Compound & System & Theory & Remark & Cu 2p3/2 relative binding energy (substrate line set to zero) [eV] \\
\hline
bare Cu2O(111) & surface Cu atom (bonded to H and O; 0.9 Å below the adsorbate-free surface's top heavy atom) beside reacted SiH2(NEt2)2 (split into C8H21N2Si (on Cu and O) and H (on Cu)), coverage 0.81 per nm² & PBEsol ΔSCF on r2SCAN+rVV10 geometries & its lab check passed, but had no case like this; another termination may be more stable; the surface is metastable, as it has a lower form; includes a rearrangement of the slab; other products may be lower; less sure for a transition metal in a compound & 0.47 \\